crystal & space group & case & functional & remark & result \\
\hline
Sr2LaSbO6 & P21/c & (010) surface & r2SCAN meta-GGA & - & E_surf 1.09 J/m² \\
A15 Mo3Si & Pm-3n & - & r²SCAN, intrinsic part, bands filled at 300 K & - & r²SCAN intrinsic SHC for a spin current polarized along its flow direction 0 ħ/e S/cm; intrinsic spin Hall conductivity calculated with r²SCAN -262 ħ/e S/cm \\
BaGa4O7 & C2/c & - & strained cells' levels (r²SCAN, without spin-orbit coupling) & - & CBM deformation potential E_def 3.1 eV \\
Sr3Mg7Ga4 & C2/m & (112) surface & r2SCAN meta-GGA & - & work function 3.42 eV \\
CoTi2O2(PO4)2 & P21/c & - & HSE06 hybrid DFT & - & HSE06 maximum zone-center phonon frequency without the non-analytical term correction 1166 cm⁻¹; HSE06 Raman efficiency of the most intense line above 50 cm⁻¹ 730.1 10⁻⁹ per cm and steradian; total Raman dS/dΩ (HSE06, non-LO modes with ω > 50 cm⁻¹) 1511.1 10⁻⁹ per cm and steradian; strongest-peak-to-total Raman area ratio A_peak/A_total (HSE06) 48 %; position of the strongest Raman peak (HSE06) 714 cm⁻¹ \\
ordered ZnSnAs0.5P1.5 & C2 & - & r2SCAN meta-GGA & - & κ_L along the highest-κ direction at 300 K (r2SCAN, BTE) 27.05 W/m·K \\
PbCl2-type ThS2 & Pnma & - & HSE06 hybrid DFT & - & HSE06 maximum zone-center phonon frequency without the non-analytical term correction 339 cm⁻¹; HSE06 Raman efficiency of the most intense line above 50 cm⁻¹ 213.7 10⁻⁹ per cm and steradian; total Raman dS/dΩ (HSE06, non-LO modes with ω > 50 cm⁻¹) 915.4 10⁻⁹ per cm and steradian; strongest-peak-to-total Raman area ratio A_peak/A_total (HSE06) 23 %; position of the strongest Raman peak (HSE06) 216 cm⁻¹ \\
SrMgCl4 & P2/c & - & r2SCAN meta-GGA & - & ΔH_f -2.47 eV atom⁻¹ \\
SrGa2As2 & P2/m & - & strained cells' levels (r²SCAN, without spin-orbit coupling) & - & CBM deformation potential E_def 3.7 eV \\
Ca2LaAgF8 & I4/mmm & - & HSE06 hybrid DFT & - & calculated band-gap energy 5.56 eV \\
Ho3VO6 & R-3 & - & Boltzmann equation in r²SCAN & without scattering by spins & κ_L,max/κ_L,min at 300 K (r2SCAN, BTE) 1.01; lowest directional κ_L at 300 K (r2SCAN, phonon BTE) 3.76 W/m·K; average lattice thermal conductivity at 300 K from the Boltzmann transport equation with r2SCAN 3.80 W/m·K; mean phonon thermal conductivity κ_ph at 300 K and 20 nm grain size calculated with the r2SCAN functional 1.96 W/m·K \\
NaZn2InTe4 & I-4 & - & r²SCAN+rVV10 & - & bulk elastic modulus 39 GPa \\
Au3Tl2Te2 & I213 & - & r2SCAN meta-GGA & - & ρ(300 K) 66.4 μΩ·cm \\
BaLa3Se4 & P63/mmc & - & r2SCAN meta-GGA & - & minimum over directions of the r2SCAN phonon-limited resistivity ρ at 300 K 36.27 μΩ·cm \\
HfFe4P2 & P42/mnm & - & r2SCAN meta-GGA & - & volume per atom 12.7 Å^3/atom \\
CeSnPN & R-3m & - & r²SCAN+rVV10 & - & bulk elastic modulus 58 GPa \\
PbUO4 & Pbcm & - & r2SCAN meta-GGA & - & calculated band-gap energy 1.69 eV \\
PtSiSb & Pbca & - & r2SCAN meta-GGA & - & magnetic moment per atom 0.00 Bohr magnetons per atom \\
ZrRhCu & Cmcm & (010) surface & DFT (PBEsol) & - & E_surf 1.87 J/m² \\
Ag2CuSbSe4 & I-4 & - & r2SCAN meta-GGA & - & visible light transmission (VLT) at 10 nm film thickness 58 %; plasmonic quality factor −ε_1/ε_2 at 633 nm 0.00; spectral reflectance at 633 nm 25 %; reflectance contrast between polarisations at 633 nm 4 points; a* minus b* in the CIE L*a*b* colour space 9.5 \\
CaBe2N2 & I4/mcm & carriers: holes, per-atom: 0.1 & DFT (PBEsol) & - & superconducting critical temperature T_c at a hole concentration of 0.1 per atom 2.2 K; superconducting critical temperature T_c at a hole doping of 0.1 per atom (anisotropic theory) 2.9 K; electron-phonon coupling constant λ at a doping of 0.1 holes per atom 0.44; logarithmic average phonon frequency ω_log at 0.1 holes per atom 35.6 meV \\
Ni2GaO4 & Fd-3m & - & r2SCAN meta-GGA & - & volume per atom 9.8 Å^3/atom \\
K2ZnTe2 & Ibam & - & r²SCAN+rVV10 & - & static dielectric constant ε_0 7.9 \\
Mg2IrSn & F-43m & - & r2SCAN meta-GGA & - & bandwidth of hyperbolic dispersion 0.00 eV; chroma √(a*² + b*²) 3; L* 69; a* (CIE 1976 L*a*b*) -3; b* 0.0; minimum plasma frequency over polarization directions 5.73 eV \\